DFT results

[optB86b-vdW on r²SCAN geometries] TaN [#189], Zn at the N position (ZnN), rich limits set by the pure elements or spontaneous vacancies, ignoring other compounds (remark: not checked against measurements; may not be converged with the cell's size): Zn impurity formation energy in the Ta-rich limit, referenced to bulk Zn = 5.31 eV, Zn impurity formation energy in the N-rich limit, referenced to bulk Zn = 7.99 eV
[r²SCAN] rock salt GaN with Li on 12.5% of the cation sites and Hf on 25% of the cation sites, stress-free, one quasi-random Ga30Hf12Li6N48 cell (remark: not checked against measurements): lattice parameter a = 4.398 Å
[PBEsol on r²SCAN+rVV10 geometries] unsupported 6-cation-layer (100) slab cleaved from ferroelectric o-Hf0.5Zr0.5O2 (Pca21), polar axis c, Hf and Zr in alternate planes, with 2 HF taken up on each face per 26 Å² cell (remark: not checked against measurements; the bare film is only metastable): mean HF uptake energy per molecule, relative to the adsorbate-free film (negative if downhill) = -1.879 eV
[r²SCAN-D4//ωB97X-D3(BJ)] gas-phase dissociative ionization e⁻ + Ru(CO)(tBu-dad) → Ru(tBu-dad) + CO⁺ + 2 e⁻, tBu-dad: 1,4-di-tert-butyl-1,4-diazabutadiene (remark: not checked against measurements; a ground state's spin is unsure): thermodynamic energy threshold E_thr at 0 K = 16.55 eV
[PBE0-D3(BJ) on r²SCAN+rVV10 geometries] silicon-rich amorphous SiN:H containing 13 at.% hydrogen (modeled as Si52N56H16), reaction Si-H + NH3 → Si-NH2 + H2 of one molecule with one Si-H bond, at one 1.49 Å bond picked for a low transition state, with the attacked Si bonded to 2 H and 2 N, and the leaving H to 1 Si (remark: barely checked against measurements; the glass is a bond-switching model; other bonds change too; probably about 0.2 eV too low, to judge by coupled cluster on molecules): transition state energy E_TS (referenced to the free gas and pristine glass) = 0.69 eV, E_act with respect to the molecule's most favorable state next to the bond = 1.00 eV
[one-shot HSE06 on r²SCAN+rVV10 orbitals and geometries] a free-standing (-111) film of 6 cation layers cut from monoclinic (P21/c) ZrO2, bare, doped with 2 Sc for Zr and 1 O vacancy per 44 Å² cell, dopants in the second cation layer (remark: not checked against measurements; includes a move of the O vacancy to the surface): ΔE_sol for host + bixbyite Sc2O3 → Sc-doped host + monoclinic ZrO2 = 0.432 eV per Sc
[optB88-vdW//rev-vdW-DF2] surface step CHCCHCHCHO* + O* → CHCCHCHCO* + OH* on the (111) face of platinum (remark: the same calculation in rev-vdW-DF2 missed its lab check): transition-state energy relative to the separately adsorbed reactants = 1.37 eV
[HSE] beta-Si3N4 [P63/m], Ti on Si's site next to interstitial H, net spin 1 μB at charge -2 and 0 μB at charge -3, in a metastable form at charge -2 (remark: a lower electronic state was found; the pair isn't bound at some charges; such values missed their lab check): 0 K emission peak width (FWHM) for capture of a VBM hole by the -3 charge state = 0.67 eV
[HSE] monoclinic HfO2 [#14], In–Sn complex (InHf–SnHf), charge 0, spin 1/2, about C1 symmetry, nucleus: Hf with 7 O at 2.03 to 2.21 Å, 2.14 Å from the atom with the most spin (remark: a lower, rearranged state exists; the isotropic part lacks core polarization): ¹⁷⁷Hf isotropic hyperfine parameter a_iso = -18.7 MHz, ¹⁷⁷Hf anisotropic hyperfine parameter b (A∥ = a + 2b) = -0.78 MHz
[r²SCAN] amorphous In-Ga-Zn-O (In:Ga:Zn = 1:3:2), O atom (bonded to 1 Ga and 2 Zn; 2.77 Å from the defect) at an O vacancy holding two H (charge 0; as two H on metals; the missing O was bonded to 2 Ga and 2 Zn; nearest metals Zn at 1.9 Å, Ga at 2.0 Å, Ga at 2.1 Å, Zn at 2.4 Å and Zn at 3.4 Å) (remark: not checked against measurements; a learned potential made the glass; with the core hole its sign may differ): initial-state oxygen 1s core-electron binding energy minus its mean value in the film without defects = 0.06 eV, initial-state chemical shift of the O 1s XPS binding energy from the same atom's defect-free value = -0.23 eV
[r²SCAN+rVV10] hydroxylated h-La2O3(0001) slab carrying 10.0 OH groups per nm², gain peak (mostly the symmetric C-H stretch of CH3 bonded to Si) in the infrared difference spectrum (after less before, reacting groups only, field normal to the surface, 20 cm-1 line width) of the step O-H* + SiMe3(NMe2) → O-SiMe3* + HNMe2, 1.2 nm² cell (remark: such values missed their lab check in r2SCAN+rVV10; one of several forms of this termination; the product may have lower forms): vibrational frequency in the harmonic approximation = 3001 cm^-1
[r²SCAN] V [#229], bound vacancy–fluorine pair, F next to 5 V (remark: run without spin, though r2SCAN would give the crystal moments): net Bader charge of fluorine = -0.84 e, volume of the F atom's Bader basin = 8.9 Å3
[r²SCAN on r²SCAN+rVV10 geometries] 2H-MoSe2:Mn (P63/mmc, [Mn] = 6.7×10²⁰ cm⁻³, 4.17% of Mo sites), bulk layered crystal, periodic array of neutral dopants, at the undoped r2SCAN+rVV10 lattice, site symmetry mm2, no spin-orbit coupling (remark: not checked against measurements; another form is close in energy, and other methods may prefer it; one dopant per cell can't show mixed charge states): free carriers per dopant in the host bands = 0.00
[r²SCAN+rVV10] Fe_6 cluster on the clean GaAs(110) surface, unreacted with the surface (remark: this method missed its lab check; a larger cell may hold a lower, longer shape; rests on an intact structure that is metastable against reacting with the surface; the flat form may be barely stable, or a saddle; its magnetic state differs between methods; the flat form isn't level): E(heaped or upright) − E(flat-lying) = -1.23 eV
[r²SCAN] Ru2Al3 [I4/mmm], interstitial O next to a vacancy of Al, vacancy on the 2a Al site (remark: not checked against measurements; a lower pair with a displaced host atom isn't counted; only metastable, as the same atoms are lower as a pair): defect formation energy relative to the lowest-energy O site at the Ru-rich limit where a native defect becomes spontaneous = 1.95 eV, defect formation energy relative to the lowest-energy O site at the Al-rich limit where a native defect becomes spontaneous = 4.96 eV, formation energy above that of the most favorable O site, for chemical potentials at the middle of their allowed range = 3.19 eV
[GGA-PBEsol] Si(001)-(2×1):H surface (termination intact outside the sites involved), band of the symmetric Ge-H stretch of GeH3 bonded to Ge (one mode per cell) at the reacting site after the step Ge2H6(g) → Ge2H5* + H* (at the two atoms of one dimer (bare Ge and bare Ge)), 2.4 nm² cell (remark: not checked against measurements; the product may have lower forms): IR intensity per cell with the field normal to the surface = 4.8 km/mol
[PBEsol + Landauer transport] Mo at the Σ7 (321)[-111] symmetric tilt grain boundary in fcc Ir, substituting for Ir, 1.21 solute atoms per nm² (remark: the same calculation in r2SCAN missed its lab check on pure metals' clean boundaries; the solute hardly binds there; the solute's site lies off the boundary plane; may not be converged): increase in resistance-area product over the clean boundary = 0.065 fΩ m², areal resistance = 0.788 fΩ m², R̄ = 61.4 %, Landauer–Büttiker conductance per unit area = 0.7793 ×10¹⁵ S/m²
[PBEsol on rescaled r²SCAN geometries] WC [P-6m2], Br trapped at a vacancy of W, Br next to 6 C and 2 W (remark: not checked against measurements; the small cell strains the interstitial, raising its energy): ZPE-uncorrected E_bind(Br_i–vacancy) with attraction taken as positive = 8.18 eV, Br–vacancy binding energy (relative to interstitial Br, positive for attraction, with r2SCAN ZPE correction) = 8.21 eV
[r²SCAN on HSE06 geometries] α-quartz SiO2 [P3221], Ga on Si's site next to Zr on Si's site, charge 0, spin 1/2, about C1 symmetry, nucleus: O with 1 Si at 1.61 Å and 1 Ga at 1.80 Å, 2.46 Å from the atom with the most spin (remark: HSE06, which gave the structure, may spread the hole too far): eQV_zz/h at the ¹⁷O nucleus = -3.20 MHz, atomic spin population (Voronoi partitioning) = 0.213 electrons
[LAK on r²SCAN geometries] amorphous In-Ga-Zn-O (In:Ga:Zn = 1:1:2), O atom (bonded to 1 In, 1 Ga and 2 Zn; 2.84 Å from the defect) at interstitial H (charge -1; as H on metal; nearest metals Zn at 1.8 Å, Zn at 1.8 Å, Zn at 2.5 Å, Zn at 2.7 Å and In at 3.0 Å) (remark: such values missed their lab check; a learned potential made the glass; usually not the lowest form at this charge): oxygen-17 quadrupolar coupling C_Q = 1.91 MHz
[RPBE//rev-vdW-DF2] reaction CoH(PF3)4* → Co(PF3)4* + H* on Co/Si-terminated CoSi(100) precovered with 10.2 H per nm², 1.56 nm² cell (remark: the barrier may be too high, as the path starts above the reactants' lowest state; no saddle, and the path may rise further; the reactant is unbound in this method, so this means little): energy of the highest point on the proposed path relative to the adsorbed reactant = 1.20 eV
[LC-ωPBE-D3(BJ)/SMD//B3LYP-D4] the aqueous cleavage of the Si-Cl bond of Si(SiH3)3-Cl (a cluster model of silicon after a halogen's etch) by acid hydrolysis with H3O⁺, 6 further explicit waters, etchant at 1 mol/L, direct path with no adduct (remark: this method missed its lab check; the change with temperature is unreliable; probably too high, as the hydronium must stay beside the bond): lg(k/s⁻¹) per bond from Eyring theory at 80 °C and c(etchant) = 1 mol/L = 4.1, lg(k/s⁻¹) per bond from Eyring theory at 160 °C and c(etchant) = 1 mol/L = 4.0
[r²SCAN+rVV10//rev-vdW-DF2] CH2 on Me-amd-precovered Ru(0001) (3.1 Me-amd/nm²), 1.59 nm² cell, Me-amd: N,N'-dimethylacetamidinate (remark: the same calculation in rev-vdW-DF2 missed its lab check on clean surfaces; the clean surface's cell may differ in width): ΔE_ads relative to the clean surface (positive = weaker adsorption) = 0.28 eV
[HISS] As dangling bond (backed by one Al, one Ga and one In) with added Br near the interface of Al2O3 on As-terminated In0.5Ga0.5As(001), 0.8 Å into the In0.5Ga0.5As from interface 2, the lower As-terminated (001) face of In0.5Ga0.5As against Al2O3 (remark: one site in one model; the defect moves or rebonds away from this site; the site was built around H, so may be tight; a lower structure may be missing; the passivant doesn't stay bonded at the defect; not checked against measurements): binding energy relative to an isolated Br atom (positive if bound) with the Fermi level at the valence band maximum of In0.5Ga0.5As = 1.58 eV, Br binding energy E_b (free-atom reference, positive if bound, E_F at In0.5Ga0.5As midgap) = 2.42 eV
[r²SCAN] wurtzite GaN, Li–Mn complex (LiGa–MnGa), charge -2, Cs symmetry, local vibrational mode: the 8th highest of 8, in a phonon gap: fraction of the mode's kinetic energy localized on the defect's Li atom = 0.32, squared amplitude of the normalised mass-weighted eigenvector on one N atom at a distance of 2.13 Å from the defect Li = 0.28, squared amplitude of the normalized mass-weighted eigenvector on a nearby Ga atom (larger value of 2 such atoms) = 0.08, modal KE fraction (nearby Ga, lower value of 2) = 0.08, kinetic energy fraction of the mode localized on a Mn atom near the defect = 0.05, tilt of the defect Li atom's oscillation direction away from the c-axis = 71 °
[r²SCAN] Al-on-Si substitutional center near the interface of SiO2 with the polar basal planes of 4H-SiC, 3.2 Å into the 4H-SiC from interface 1, the Si face, (0001), of 4H-SiC against SiO2, at a site bonded to 4 C (remark: one site in one model; shallow levels aren't counted): q (stable for all E_F in the 4H-SiC gap) = -1 e
[r²SCAN with HSE06 band edges] ordered Ga0.25Al0.75P [#215], Zr at the Ga position (ZrGa), an ordered alloy, in the growth that favours it most, with chemical potentials relative to the elements of -2.08 eV for Zr and 0 eV for Ga (remark: not checked against measurements): formation energy in the +1 charge state with the Fermi level at the valence band maximum = 1.13 eV, formation energy in the -1 charge state with the Fermi level at the valence band maximum = 5.41 eV, formation energy with the Fermi level at midgap = 2.29 eV
[r²SCAN ΔSCF on r²SCAN+rVV10 geometries] pristine Cu(111), Si atom (bonded to 4 O) of intact adsorbed Si(OMe)4, coverage 1.14 per nm² (remark: not checked against measurements; the hole is probably overscreened in this small cell): core-level Si 2p3/2 binding-energy shift (relative to Si bonded to 4 O in gaseous Si(OMe)4, after adding the adsorbate-free surface's work function) = 0.12 eV, final-state (screening) part of the Si 2p3/2 shift (relative to Si bonded to 4 O in gaseous Si(OMe)4, after adding the adsorbate-free surface's work function) = -1.69 eV
[B2GP-PLYP-D3(BJ)//ωB97X-D3(BJ)] the gas-phase dissociative ionization e⁻ + SbCl2(OSiMe3) → SbCl2 + OSiMe3⁺ (rearranged) + 2 e⁻ (remark: not checked against measurements): thermodynamic energy threshold E_thr at 0 K = 9.87 eV
[RPBE ΔSCF on r²SCAN+rVV10 geometries] pristine Mo(110), C atom (bonded to O and S, and to 2 Mo of the surface) of intact adsorbed COS, coverage 0.89 per nm² (remark: its lab check passed, but had no case like this; partly dissociated, with a bond stretched by over 18%; at best metastable, as a reacted form is lower): BE(C 1s) relative to the Fermi edge with single-line experimental calibration = 284.86 eV
[GGA-PBEsol] C substituting for Si at the coincidence interface of C54 TiSi2(001) with bcc Ta(110), one solute atom per 1.18 nm², matched at 6:15 surface cells, rotated by 10.7°, Ta strained by 1.6% and 0.2%, with a the shortest axis and c the longest (remark: the same calculation in r2SCAN missed its lab check; an idealized interface, with no sites tried inside the Ta; a lower, rearranged form isn't counted; the conductor would break within itself first): change in Griffith work of interfacial separation per solute atom (Rice-Wang, negative if embrittling), solute on the tantalum fracture surface = -0.85 eV
[HSE] 4H-SiC, vanadium at the Si position complexed with an interstitial H atom, on the quasi-cubic site of Si, net spin 0 μB at charge +2 and 1 μB at charge +1: generalized coordinate change ΔQ, charge states +2/+1 = 1.44 amu^½ Å, maximum displacement of any atom between the q = +2 and q = +1 geometries = 0.32 Å